LDA predicts that a bilayer of H-MoSTe (S-Mo-Te from the bottom) in AbA AbA stacking (stacking listed bottom to top, anions in uppercase) (remark: not checked against measurements; rough, as the gap is nearly or fully closed) has a relative stacking energy (AbA BcB set to zero) of 94.05 meV per unit cell, a distance from the top atomic plane of the lower layer to the bottom atomic plane of the upper layer of 3.819 Å and a change in electrostatic potential from the bottom vacuum to the top vacuum of 2585.5 mV.